r2SCAN+rVV10 gives a freestanding (011)-oriented Hf₀.₅Zr₀.₅O₂ thin film 6 cation layers thick, cut from the ferroelectric orthorhombic Pca2_1 phase (polar axis c, Hf and Zr in alternate planes, with 1 × (F⁻ added on the positive face and O replaced by F on the negative face) per 37 Å² cell) (remark: not checked against measurements; the bare film is only metastable) a reaction energy per pair of surface charges added to the bare film, consuming HF and releasing H₂O (negative = favorable) of -4.252 eV and a change in ionization potential relative to the bare film (from the bulk VBM, averaged over both surfaces) of 0.70 eV.